Computed values

CF2 adsorbed on bare Au(111), coverage 0.86 per nm², intact by rev-vdW-DF2 (remark: the real surface's reconstruction is left out) → shortest bond from adsorbate C to surface Au 2.15 Å